Calculated properties

Task: estimate the PBE0 result for calcium stannate (Pnma).
Answer: bulk elastic modulus 168 GPa
In experiments on CaSnO3 (Pnma), the bulk modulus is 163 GPa (GdFeO3-type perovskite, isothermal, from high-pressure compression).

Q: What does BLYP give for Mn3Al2Si3O12 (Ia-3d)?
A: The bulk elastic modulus is 150 GPa.
Experiment gives it a bulk modulus of 171.8 GPa (spessartine, isothermal, powder XRD compression).

Q: What does revPBE+D3 give for RbH2PO4 (I-42d)?
A: The formation energy from the elements is -1.8 eV per atom.
In experiments on it, the formation enthalpy is -1569.7 kJ/mol (298 K).

Q: What does HSEsol give for matlockite-type SrClF (P4/nmm)?
A: The bulk elastic modulus is 56 GPa.
In the lab, SrClF (P4/nmm) shows a bulk modulus of 61 GPa.